{"compound": "TiO2(001) (anatase, hydroxylated, terminal OH at 4.7 nm⁻²)", "system": "surface Ti atom (bonded to 6 O; 1.5 Å below the adsorbate-free surface's top heavy atom; Ti-O 1.81 to 2.16 Å) beside intact adsorbed ZrCl4, coverage 0.78 per nm²", "method": "r2SCAN on r2SCAN+rVV10 geometries", "remark": "the real surface's full reconstruction is left out; less sure, as electrons probably drifted into a level that the hole pulls down", "Bader charge of Ti with the core hole (hole charge included) [e]": 2.13}
{"compound": "clean GaAs(110) surface", "system": "Ti atom (bonded to 4 N, and to As of the surface) of intact adsorbed Ti(NMe2)4, coverage 0.74 per nm²", "method": "r2SCAN on r2SCAN+rVV10 geometries", "Bader charge on Ti in the ground state [e]": 1.99}
{"compound": "β-Ga2O3", "system": "Ti-C pair (Ti_Ga–C_O), charge +1, on the O site with 3 Ga at 1.84 to 1.94 Å and the Ga site with 6 O at 1.94 to 2.07 Å, atom: Ti with 5 O at 1.90 to 2.14 Å and 1 C at 2.04 Å, part of the defect", "method": "DFT-r2SCAN", "ground-state Bader charge of Ti [e]": 2.20}
{"compound": "half-monolayer (2×1) phase of O in triply coordinated sites on Mo(110)", "system": "Ti atom (in C9H21O3Ti; bonded to 3 O, and to 2 O of the surface) of reacted Ti(OiPr)4 (split into C9H21O3Ti (on Mo and O) and C3H7O (on Mo)), coverage 0.55 per nm²", "method": "r2SCAN on r2SCAN+rVV10 geometries", "remark": "other products may be lower", "Bader charge on Ti in the ground state [e]": 2.19, "Bader charge of Ti with the core hole (hole charge included) [e]": 1.86, "Bader electrons gained by the adsorbate upon core-hole creation (overestimates the charge transfer)": 1.08}
{"compound": "monoclinic ZrO2(010) between TiN(001) electrodes with 5.5 more O per nm²", "system": "Ti atom (bonded to 1 O at 1.83 Å, 4 N at 1.95 to 2.23 Å and 1 F at 2.36 Å; bonded to the added F; in the electrode's outer plane) at F on N's site (in the electrode's outer plane) in a stack", "method": "DFT-r2SCAN", "remark": "one small model of the interface", "Bader charge on Ti in the ground state [e]": 2.04}
{"compound": "clean TiN(100) surface", "system": "surface Ti atom (bonded to 5 N, and to Cl of the adsorbate; 0.1 Å below the adsorbate-free surface's top heavy atom; one of 3 alike) beside reacted SiMeCl3 (split into CH3Cl2Si (on Ti) and Cl (on Ti)), coverage 0.86 per nm²", "method": "r2SCAN on r2SCAN+rVV10 geometries", "remark": "other products may be lower", "Bader charge on Ti in the ground state [e]": 1.87, "Bader charge of Ti with the core hole (hole charge included) [e]": 1.49, "full span of initial-state Ti 2p3/2 XPS shifts within the set of like atoms (highest − lowest) [eV]": 0.30}
{"compound": "clean InP(110) surface", "system": "Ti atom (in Cl3Ti; bonded to 3 Cl, and to P of the surface) of the adsorbed product of the step TiCl4 → TiCl3* + Cl*, coverage 0.68 per nm²", "method": "r2SCAN on r2SCAN+rVV10 geometries", "remark": "the product may have lower forms", "Bader charge on Ti in the ground state [e]": 1.83}
{"compound": "excess Ti atom in non-crystalline Al3O3N", "system": "charge +3, mean over cells", "method": "DFT-r2SCAN", "remark": "a learned potential made the glass", "Bader net charge qB of Ti at the initial site of the migration path [e]": 1.90, "initial-state total magnetic moment for migration [μ_B]": 1, "first-neighbor distance of Ti at the starting point of the migration path [Å]": 1.82, "strain energy of the amorphous host at the initial state of the hop [eV]": 6.33}